DFT results

binary-encounter-Bethe (BEB) theory on Hartree-Fock orbitals with an ωB97M-V threshold run on gaseous GaMe2(CF3), name: dimethyl(trifluoromethyl)gallium (remark: not checked against measurements) finished: total electron-impact ionization cross section at 12 eV = 0.219 Å², total electron-impact ionization cross section at 15 eV = 0.767 Å², total electron-impact ionization cross section at 20 eV = 2.89 Å², total electron-impact ionization cross section at 30 eV = 6.83 Å², total electron-impact ionization cross section at 50 eV = 10.8 Å², total electron-impact ionization cross section at 70 eV = 12.2 Å²
binary-encounter-Bethe (BEB) theory on Hartree-Fock orbitals with an ωB97M-V threshold run on gaseous AlH(OMe)2, name: hydridodimethoxoaluminium (remark: not checked against measurements) finished: total electron-impact ionization cross section at 12 eV = 0.149 Å², total electron-impact ionization cross section at 15 eV = 1.12 Å², total electron-impact ionization cross section at 20 eV = 3.36 Å², total electron-impact ionization cross section at 30 eV = 7.11 Å², total electron-impact ionization cross section at 50 eV = 10.4 Å², total electron-impact ionization cross section at 70 eV = 11.3 Å²
binary-encounter-Bethe (BEB) theory on Hartree-Fock orbitals with an ωB97M-V threshold run on gaseous As(O)H, name: hydridooxoarsenic (remark: not checked against measurements) finished: total electron-impact ionization cross section at 12 eV = 0.257 Å², total electron-impact ionization cross section at 15 eV = 0.836 Å², total electron-impact ionization cross section at 20 eV = 2.02 Å², total electron-impact ionization cross section at 30 eV = 3.69 Å², total electron-impact ionization cross section at 50 eV = 5.03 Å², total electron-impact ionization cross section at 70 eV = 5.33 Å²
binary-encounter-Bethe (BEB) theory on Hartree-Fock orbitals with an ωB97M-V threshold run on gaseous Ga(SiCl3)Cl2, name: dichloro(trichlorosilyl)gallium (remark: not checked against measurements) finished: total electron-impact ionization cross section at 12 eV = 0.185 Å², total electron-impact ionization cross section at 15 eV = 1.77 Å², total electron-impact ionization cross section at 20 eV = 6.53 Å², total electron-impact ionization cross section at 30 eV = 13.1 Å², total electron-impact ionization cross section at 50 eV = 18.4 Å², total electron-impact ionization cross section at 70 eV = 19.5 Å²
binary-encounter-Bethe (BEB) theory on Hartree-Fock orbitals with an ωB97M-V threshold run on gaseous SnF4(SMe2), name: (dimethyl sulfide)tetrafluorotin (remark: not checked against measurements) finished: total electron-impact ionization cross section at 12 eV = 0.129 Å², total electron-impact ionization cross section at 15 eV = 0.546 Å², total electron-impact ionization cross section at 20 eV = 2.58 Å², total electron-impact ionization cross section at 30 eV = 7.28 Å², total electron-impact ionization cross section at 50 eV = 12.1 Å², total electron-impact ionization cross section at 70 eV = 13.8 Å²
binary-encounter-Bethe (BEB) theory on Hartree-Fock orbitals with an ωB97M-V threshold run on gaseous PtBr2, name: platinum dibromide (remark: not checked against measurements; Hartree-Fock's electronic state may differ from DFT's) finished: total electron-impact ionization cross section at 12 eV = 0.340 Å², total electron-impact ionization cross section at 15 eV = 2.15 Å², total electron-impact ionization cross section at 20 eV = 5.26 Å², total electron-impact ionization cross section at 30 eV = 9.16 Å², total electron-impact ionization cross section at 50 eV = 12.0 Å², total electron-impact ionization cross section at 70 eV = 12.5 Å²
binary-encounter-Bethe (BEB) theory on Hartree-Fock orbitals with an ωB97M-V threshold run on gaseous SiOBr2, name: dibromooxosilicon (remark: not checked against measurements) finished: total electron-impact ionization cross section at 12 eV = 0.128 Å², total electron-impact ionization cross section at 15 eV = 1.23 Å², total electron-impact ionization cross section at 20 eV = 3.92 Å², total electron-impact ionization cross section at 30 eV = 7.48 Å², total electron-impact ionization cross section at 50 eV = 10.3 Å², total electron-impact ionization cross section at 70 eV = 10.9 Å²
binary-encounter-Bethe (BEB) theory on Hartree-Fock orbitals with an ωB97M-V threshold run on gaseous B(CH2tBu)Cl2, name: dichloro(neopentyl)borane (remark: not checked against measurements) finished: total electron-impact ionization cross section at 12 eV = 0.142 Å², total electron-impact ionization cross section at 15 eV = 1.67 Å², total electron-impact ionization cross section at 20 eV = 6.26 Å², total electron-impact ionization cross section at 30 eV = 13.2 Å², total electron-impact ionization cross section at 50 eV = 19.1 Å², total electron-impact ionization cross section at 70 eV = 20.4 Å²
binary-encounter-Bethe (BEB) theory on Hartree-Fock orbitals with an ωB97M-V threshold run on gaseous ZrCl3I, name: trichloroiodozirconium (remark: not checked against measurements; Hartree-Fock's electronic state may differ from DFT's) finished: total electron-impact ionization cross section at 12 eV = 0.724 Å², total electron-impact ionization cross section at 15 eV = 2.78 Å², total electron-impact ionization cross section at 20 eV = 7.43 Å², total electron-impact ionization cross section at 30 eV = 12.9 Å², total electron-impact ionization cross section at 50 eV = 16.9 Å², total electron-impact ionization cross section at 70 eV = 17.4 Å²
binary-encounter-Bethe (BEB) theory on Hartree-Fock orbitals with an ωB97M-V threshold run on gaseous InCl2(OMe), name: dichloro(methoxo)indium (remark: not checked against measurements) finished: total electron-impact ionization cross section at 12 eV = 0.301 Å², total electron-impact ionization cross section at 15 eV = 1.66 Å², total electron-impact ionization cross section at 20 eV = 4.76 Å², total electron-impact ionization cross section at 30 eV = 9.04 Å², total electron-impact ionization cross section at 50 eV = 12.9 Å², total electron-impact ionization cross section at 70 eV = 13.9 Å²
binary-encounter-Bethe (BEB) theory on Hartree-Fock orbitals with an ωB97M-V threshold run on gaseous SnCl2, name: tin dichloride (remark: not checked against measurements) finished: total electron-impact ionization cross section at 12 eV = 0.327 Å², total electron-impact ionization cross section at 15 eV = 1.86 Å², total electron-impact ionization cross section at 20 eV = 4.59 Å², total electron-impact ionization cross section at 30 eV = 7.83 Å², total electron-impact ionization cross section at 50 eV = 10.1 Å², total electron-impact ionization cross section at 70 eV = 10.2 Å²
binary-encounter-Bethe (BEB) theory on Hartree-Fock orbitals with an ωB97M-V threshold run on gaseous WCl5(NH2), name: amidopentachlorotungsten (remark: not checked against measurements; Hartree-Fock's electronic state may differ from DFT's) finished: total electron-impact ionization cross section at 12 eV = 0.185 Å², total electron-impact ionization cross section at 15 eV = 2.11 Å², total electron-impact ionization cross section at 20 eV = 7.10 Å², total electron-impact ionization cross section at 30 eV = 14.1 Å², total electron-impact ionization cross section at 50 eV = 19.9 Å², total electron-impact ionization cross section at 70 eV = 21.1 Å²
binary-encounter-Bethe (BEB) theory on Hartree-Fock orbitals with an ωB97M-V threshold run on gaseous WOCl4(OMe2), name: tetrachloro(dimethyl ether)oxotungsten (remark: not checked against measurements; Hartree-Fock's electronic state may differ from DFT's) finished: total electron-impact ionization cross section at 12 eV = 0.152 Å², total electron-impact ionization cross section at 15 eV = 1.86 Å², total electron-impact ionization cross section at 20 eV = 6.85 Å², total electron-impact ionization cross section at 30 eV = 14.6 Å², total electron-impact ionization cross section at 50 eV = 21.4 Å², total electron-impact ionization cross section at 70 eV = 23.1 Å²
binary-encounter-Bethe (BEB) theory on Hartree-Fock orbitals with an ωB97M-V threshold run on gaseous InF, name: indium monofluoride (remark: not checked against measurements) finished: total electron-impact ionization cross section at 12 eV = 0.298 Å², total electron-impact ionization cross section at 15 eV = 0.748 Å², total electron-impact ionization cross section at 20 eV = 1.68 Å², total electron-impact ionization cross section at 30 eV = 2.93 Å², total electron-impact ionization cross section at 50 eV = 4.29 Å², total electron-impact ionization cross section at 70 eV = 4.76 Å²
binary-encounter-Bethe (BEB) theory on Hartree-Fock orbitals with an ωB97M-V threshold run on gaseous SiF2I2, name: difluorodiiodosilane (remark: not checked against measurements) finished: total electron-impact ionization cross section at 12 eV = 0.741 Å², total electron-impact ionization cross section at 15 eV = 2.81 Å², total electron-impact ionization cross section at 20 eV = 5.83 Å², total electron-impact ionization cross section at 30 eV = 9.88 Å², total electron-impact ionization cross section at 50 eV = 12.8 Å², total electron-impact ionization cross section at 70 eV = 13.2 Å²
binary-encounter-Bethe (BEB) theory on Hartree-Fock orbitals with an ωB97M-V threshold run on gaseous NHEt, name: ethylaminyl radical (remark: not checked against measurements; its ionization threshold is unsure) finished: total electron-impact ionization cross section at 12 eV = 0.103 Å², total electron-impact ionization cross section at 15 eV = 0.603 Å², total electron-impact ionization cross section at 20 eV = 2.14 Å², total electron-impact ionization cross section at 30 eV = 4.62 Å², total electron-impact ionization cross section at 50 eV = 6.85 Å², total electron-impact ionization cross section at 70 eV = 7.42 Å²
binary-encounter-Bethe (BEB) theory on Hartree-Fock orbitals with an ωB97M-V threshold run on gaseous AlCl2(hfac), name: dichloro(hexafluoroacetylacetonato)aluminium (remark: not checked against measurements) finished: total electron-impact ionization cross section at 12 eV = 0.100 Å², total electron-impact ionization cross section at 15 eV = 1.32 Å², total electron-impact ionization cross section at 20 eV = 4.42 Å², total electron-impact ionization cross section at 30 eV = 11.0 Å², total electron-impact ionization cross section at 50 eV = 18.3 Å², total electron-impact ionization cross section at 70 eV = 21.0 Å²
binary-encounter-Bethe (BEB) theory on Hartree-Fock orbitals with an ωB97M-V threshold run on gaseous HfCl3I, name: trichloroiodohafnium (remark: not checked against measurements; Hartree-Fock's electronic state may differ from DFT's) finished: total electron-impact ionization cross section at 12 eV = 0.706 Å², total electron-impact ionization cross section at 15 eV = 2.74 Å², total electron-impact ionization cross section at 20 eV = 7.37 Å², total electron-impact ionization cross section at 30 eV = 12.9 Å², total electron-impact ionization cross section at 50 eV = 16.8 Å², total electron-impact ionization cross section at 70 eV = 17.3 Å²
binary-encounter-Bethe (BEB) theory on Hartree-Fock orbitals with an ωB97M-V threshold run on gaseous AlBr3(OMe2), name: tribromo(dimethyl ether)aluminium (remark: not checked against measurements) finished: total electron-impact ionization cross section at 12 eV = 0.851 Å², total electron-impact ionization cross section at 15 eV = 3.84 Å², total electron-impact ionization cross section at 20 eV = 8.76 Å², total electron-impact ionization cross section at 30 eV = 15.3 Å², total electron-impact ionization cross section at 50 eV = 20.2 Å², total electron-impact ionization cross section at 70 eV = 20.9 Å²
binary-encounter-Bethe (BEB) theory on Hartree-Fock orbitals with an ωB97M-V threshold run on gaseous tBuF, name: tert-butyl fluoride (remark: not checked against measurements) finished: total electron-impact ionization cross section at 12 eV = 0.0840 Å², total electron-impact ionization cross section at 15 eV = 0.667 Å², total electron-impact ionization cross section at 20 eV = 2.83 Å², total electron-impact ionization cross section at 30 eV = 6.55 Å², total electron-impact ionization cross section at 50 eV = 10.1 Å², total electron-impact ionization cross section at 70 eV = 11.1 Å²
binary-encounter-Bethe (BEB) theory on Hartree-Fock orbitals with an ωB97M-V threshold run on gaseous Ta(O)H(OiPr)2, name: hydridodiisopropoxooxotantalum (remark: not checked against measurements; Hartree-Fock's electronic state may differ from DFT's) finished: total electron-impact ionization cross section at 12 eV = 0.312 Å², total electron-impact ionization cross section at 15 eV = 1.79 Å², total electron-impact ionization cross section at 20 eV = 6.65 Å², total electron-impact ionization cross section at 30 eV = 14.4 Å², total electron-impact ionization cross section at 50 eV = 21.4 Å², total electron-impact ionization cross section at 70 eV = 23.4 Å²
binary-encounter-Bethe (BEB) theory on Hartree-Fock orbitals with an ωB97M-V threshold run on gaseous Al(SiH3)Cl2, name: dichloro(silyl)aluminium (remark: not checked against measurements) finished: total electron-impact ionization cross section at 12 eV = 0.268 Å², total electron-impact ionization cross section at 15 eV = 1.74 Å², total electron-impact ionization cross section at 20 eV = 5.22 Å², total electron-impact ionization cross section at 30 eV = 9.67 Å², total electron-impact ionization cross section at 50 eV = 12.7 Å², total electron-impact ionization cross section at 70 eV = 13.0 Å²
binary-encounter-Bethe (BEB) theory on Hartree-Fock orbitals with an ωB97M-V threshold run on gaseous ZnCl2(NH3), name: amminedichlorozinc (remark: not checked against measurements) finished: total electron-impact ionization cross section at 12 eV = 0.492 Å², total electron-impact ionization cross section at 15 eV = 2.24 Å², total electron-impact ionization cross section at 20 eV = 4.91 Å², total electron-impact ionization cross section at 30 eV = 8.57 Å², total electron-impact ionization cross section at 50 eV = 11.6 Å², total electron-impact ionization cross section at 70 eV = 12.3 Å²
binary-encounter-Bethe (BEB) theory on Hartree-Fock orbitals with an ωB97M-V threshold run on gaseous RuFCl3, name: trichlorofluororuthenium (remark: not checked against measurements; Hartree-Fock's electronic state may differ from DFT's; a ground state's spin is unsure) finished: total electron-impact ionization cross section at 12 eV = 0.393 Å², total electron-impact ionization cross section at 15 eV = 1.40 Å², total electron-impact ionization cross section at 20 eV = 4.30 Å², total electron-impact ionization cross section at 30 eV = 8.74 Å², total electron-impact ionization cross section at 50 eV = 12.7 Å², total electron-impact ionization cross section at 70 eV = 13.7 Å²
binary-encounter-Bethe (BEB) theory on Hartree-Fock orbitals with an ωB97M-V threshold run on gaseous SbF2Cl, name: chlorodifluoroantimony (remark: not checked against measurements) finished: total electron-impact ionization cross section at 12 eV = 0.0459 Å², total electron-impact ionization cross section at 15 eV = 0.614 Å², total electron-impact ionization cross section at 20 eV = 2.12 Å², total electron-impact ionization cross section at 30 eV = 4.76 Å², total electron-impact ionization cross section at 50 eV = 7.20 Å², total electron-impact ionization cross section at 70 eV = 7.93 Å²
binary-encounter-Bethe (BEB) theory on Hartree-Fock orbitals with an ωB97M-V threshold run on gaseous AlBr3(CO), name: tribromo(carbonyl)aluminium (remark: not checked against measurements) finished: total electron-impact ionization cross section at 12 eV = 0.351 Å², total electron-impact ionization cross section at 15 eV = 2.87 Å², total electron-impact ionization cross section at 20 eV = 6.94 Å², total electron-impact ionization cross section at 30 eV = 12.1 Å², total electron-impact ionization cross section at 50 eV = 15.8 Å², total electron-impact ionization cross section at 70 eV = 16.3 Å²
binary-encounter-Bethe (BEB) theory on Hartree-Fock orbitals with an ωB97M-V threshold run on gaseous WH2F4, name: tetrafluorodihydridotungsten (remark: not checked against measurements; Hartree-Fock's electronic state may differ from DFT's) finished: total electron-impact ionization cross section at 12 eV = 0.000917 Å², total electron-impact ionization cross section at 15 eV = 0.204 Å², total electron-impact ionization cross section at 20 eV = 0.891 Å², total electron-impact ionization cross section at 30 eV = 3.45 Å², total electron-impact ionization cross section at 50 eV = 6.19 Å², total electron-impact ionization cross section at 70 eV = 7.37 Å²
binary-encounter-Bethe (BEB) theory on Hartree-Fock orbitals with an ωB97M-V threshold run on gaseous ZrF4(thf), name: tetrafluoro(tetrahydrofuran)zirconium (remark: not checked against measurements; Hartree-Fock's electronic state may differ from DFT's) finished: total electron-impact ionization cross section at 12 eV = 0.0685 Å², total electron-impact ionization cross section at 15 eV = 0.441 Å², total electron-impact ionization cross section at 20 eV = 2.80 Å², total electron-impact ionization cross section at 30 eV = 8.25 Å², total electron-impact ionization cross section at 50 eV = 14.0 Å², total electron-impact ionization cross section at 70 eV = 16.2 Å²
binary-encounter-Bethe (BEB) theory on Hartree-Fock orbitals with an ωB97M-V threshold run on gaseous WH2Cl4, name: tetrachlorodihydridotungsten (remark: not checked against measurements; Hartree-Fock's electronic state may differ from DFT's) finished: total electron-impact ionization cross section at 12 eV = 0.212 Å², total electron-impact ionization cross section at 15 eV = 1.56 Å², total electron-impact ionization cross section at 20 eV = 5.69 Å², total electron-impact ionization cross section at 30 eV = 11.3 Å², total electron-impact ionization cross section at 50 eV = 15.9 Å², total electron-impact ionization cross section at 70 eV = 16.7 Å²
binary-encounter-Bethe (BEB) theory on Hartree-Fock orbitals with an ωB97M-V threshold run on gaseous RuH2(PF3)4, name: dihydridotetrakis(trifluorophosphine)ruthenium (remark: not checked against measurements; Hartree-Fock's electronic state may differ from DFT's) finished: total electron-impact ionization cross section at 12 eV = 0.342 Å², total electron-impact ionization cross section at 15 eV = 1.42 Å², total electron-impact ionization cross section at 20 eV = 3.79 Å², total electron-impact ionization cross section at 30 eV = 10.9 Å², total electron-impact ionization cross section at 50 eV = 19.2 Å², total electron-impact ionization cross section at 70 eV = 22.7 Å²
binary-encounter-Bethe (BEB) theory on Hartree-Fock orbitals with an ωB97M-V threshold run on gaseous (CF3)2CO, name: hexafluoroacetone (remark: not checked against measurements) finished: total electron-impact ionization cross section at 12 eV = 0.00592 Å², total electron-impact ionization cross section at 15 eV = 0.167 Å², total electron-impact ionization cross section at 20 eV = 0.661 Å², total electron-impact ionization cross section at 30 eV = 3.46 Å², total electron-impact ionization cross section at 50 eV = 7.35 Å², total electron-impact ionization cross section at 70 eV = 9.22 Å²
binary-encounter-Bethe (BEB) theory on Hartree-Fock orbitals with an ωB97M-V threshold run on gaseous InH(OH)2, name: hydridodihydroxoindium (remark: not checked against measurements) finished: total electron-impact ionization cross section at 12 eV = 0.0989 Å², total electron-impact ionization cross section at 15 eV = 0.743 Å², total electron-impact ionization cross section at 20 eV = 2.24 Å², total electron-impact ionization cross section at 30 eV = 4.46 Å², total electron-impact ionization cross section at 50 eV = 6.78 Å², total electron-impact ionization cross section at 70 eV = 7.59 Å²